Computed values

crystal, system, method, remark, result
reaction Ir(C2H4)2(Cp)* → Ir(cyclo[CCHCHCHCH])(C2H4)2* + H* on Ir(211) precovered with 7.7 CO per nm², supercell area of 1.82 nm², optB88-vdW//rev-vdW-DF2, "the same calculation in rev-vdW-DF2 missed its lab check on clean surfaces' barriers; the barrier may be far too high, as the top wasn't joined to the reactant; no saddle, as the path falls straight to the products", "maximum energy along the proposed reaction path, relative to the adsorbed reactant 1.28 eV"
reaction Al(EtCp)I* → AlI* + (EtCp)* on Al-terminated Ni2Al3(10-11), -, rev-vdW-DF2, "this method missed its lab check; no saddle, as the path falls straight to the products", "maximum energy along the proposed reaction path, relative to the adsorbed reactant 0.16 eV"
the reaction Ru(Me-amd)2(CO)2* → Ru(Me-amd)(CO)2* + Me-amd* on Al-terminated RuAl(100) precovered with 22.3 Ru per nm², "1.61 nm² cell, Me-amd: N,N'-dimethylacetamidinate", rev-vdW-DF2, "this method missed its lab check on clean surfaces' barriers; an adsorbed state may be short-lived; the surface itself rearranges; the layer rearranges into a higher form than its reference, and a lower one may exist; the search may have missed a lower arrangement of the layer; no saddle, as the path falls straight to the products", "maximum energy along the proposed reaction path, relative to the adsorbed reactant 0.05 eV"
formation of Al(CH3)2* and Cl* from Al(CH3)2Cl* on the Al/Sc-terminated Al3Sc(111) slab at an initial coverage of 10.3 Sc* per nm², supercell area of 1.16 nm², RPBE//rev-vdW-DF2, the surface itself rearranges; the program warned about an electronic state; an adsorbed state may be short-lived; it may split as it lands; no saddle was found on the path, "maximum energy along the proposed reaction path, relative to the adsorbed reactant 0.08 eV"
dissociation of adsorbed MoO2I2 into adsorbed MoO2I and I on C2H5-precovered Mo(110) (3.6 C2H5 per nm²), supercell area of 1.12 nm², optB88-vdW//rev-vdW-DF2, "the same calculation in rev-vdW-DF2 missed its lab check on clean surfaces' barriers; the layer rearranges into a higher form than its reference, and a lower one may exist; no saddle, as the path falls straight to the products", "maximum energy along the proposed reaction path, relative to the adsorbed reactant 0.06 eV; peak energy of the proposed reaction pathway with respect to the gaseous reactant -5.20 eV"
reaction Rh(MeCp)(chd)* → Rh(chd)* + (MeCp)* on Rh(211) precovered with 1.7 (MeCp) per nm², "1.78 nm² cell, chd: 1,3-cyclohexadiene", r2SCAN+rVV10//rev-vdW-DF2, "the same calculation in rev-vdW-DF2 missed its lab check on clean surfaces' barriers; an adsorbed state may be short-lived; the layer has a lower arrangement that the search missed; the barrier may be far too high, as the top wasn't joined to the reactant; no saddle, as the path falls straight to the products; the slab's lower magnetic state isn't used", "maximum energy along the proposed reaction path, relative to the adsorbed reactant 0.28 eV"
reaction Hf(cyclo[CCHCHCHCH])CpCl2* → HfCpCl2* + cyclo[CCHCHCHCH]* on Si-terminated HfSi(210) (axes b < c < a), -, optB88-vdW//rev-vdW-DF2, "the same calculation in rev-vdW-DF2 missed its lab check; an adsorbate's ring lies on the surface, and has nearly left its metal; no saddle was found on the path", "maximum energy along the proposed reaction path, relative to the adsorbed reactant 0.55 eV"
reaction Hf(HN(CH3)2)(N(CH3)2)3(NH)* → Hf(N(CH3)2)3(NH)* + HN(CH3)2* on Hf/N-terminated HfN(100), -, r2SCAN+rVV10//rev-vdW-DF2, the same calculation in rev-vdW-DF2 missed its lab check; no saddle was found on the path, "maximum energy along the proposed reaction path, relative to the adsorbed reactant 0.69 eV"
SiBrI3* ⟶ SiBrI2* + I* on the Si-terminated ZrSi2(021) surface (c < a < b), -, RPBE//rev-vdW-DF2, "an adsorbed state has a lower form, perhaps behind a barrier; no saddle, as the path falls straight to the products; the reactant is unbound in this method, so this means little; the top lies below the separated reactants or products", "maximum energy along the proposed reaction path, relative to the adsorbed reactant -0.37 eV"
dissociation of MoN(PF3)* into MoN* and PF3* on Mo/N-terminated β-Mo2N(001), -, rev-vdW-DF2, this method missed its lab check; a ligand is bound by another atom than usual; no saddle was found on the path, "maximum energy along the proposed reaction path, relative to the adsorbed reactant 0.43 eV"
"decomposition of RuF5* to RuF4* + F* on Ru/Si-terminated RuSi(110) in the CsCl structure type, preloaded with 10.3 H/nm²", supercell area of 0.97 nm², rev-vdW-DF2, "this method missed its lab check on clean surfaces' barriers; the layer rearranges into a higher form than its reference, and a lower one may exist; it may split as it lands; the barrier may be far too high, as the path may not begin at the reactant's lowest pose; the barrier may be far too high, as the top wasn't joined to the reactant; no saddle, as the path falls straight to the products", "maximum energy along the proposed reaction path, relative to the adsorbed reactant 0.36 eV"
reaction TiCpNCl3* → TiCpCl3* + N* on N/Ti-terminated TiN(100), -, optB88-vdW//rev-vdW-DF2, the same calculation in rev-vdW-DF2 missed its lab check; no saddle was found on the path, "maximum energy along the proposed reaction path, relative to the adsorbed reactant 2.76 eV"
Ni(PF3)2(a) → Ni(PF3)(a) + PF3(a) at the Al-terminated NiAl(100) surface, -, rev-vdW-DF2, "this method missed its lab check; the barrier may be far too high, as the top wasn't joined to the reactant; no saddle, as the path falls straight to the products", "maximum energy along the proposed reaction path, relative to the adsorbed reactant 0.56 eV"
surface reaction Si2Cl6(ads) → 2 SiCl3(ads) on Si-terminated Mo3Si(110) with 3.0 N(CH3)2 per nm² coadsorbed, supercell area of 1.35 nm², optB88-vdW//rev-vdW-DF2, "the same calculation in rev-vdW-DF2 missed its lab check on clean surfaces' barriers; the layer rearranges into a higher form than its reference, and a lower one may exist; no saddle was found on the path", "maximum energy along the proposed reaction path, relative to the adsorbed reactant 1.02 eV; peak energy of the proposed reaction pathway with respect to the gaseous reactant 0.37 eV"
reaction Ru(cod)(CO)3* → Ru(cod)(CO)2* + CO* on Ru(0001) precovered with 1.3 cod per nm², "1.59 nm² cell, cod: 1,5-cyclooctadiene", r2SCAN+rVV10//rev-vdW-DF2, "the same calculation in rev-vdW-DF2 missed its lab check on clean surfaces' barriers; an adsorbed state may be short-lived; no saddle, as the path falls straight to the products", "maximum energy along the proposed reaction path, relative to the adsorbed reactant 0.01 eV"
surface reaction CoH(PF3)4(a) → Co(PF3)4(a) + H(a) on the Si termination of CoSi2(111) in the presence of 16.1 preadsorbed Si atoms per nm², supercell area of 1.49 nm², r2SCAN+rVV10//rev-vdW-DF2, "the same calculation in rev-vdW-DF2 missed its lab check on clean surfaces' barriers; no saddle, and the path may rise further", "maximum energy along the proposed reaction path, relative to the adsorbed reactant 0.29 eV; peak energy of the proposed reaction pathway with respect to the gaseous reactant -0.27 eV"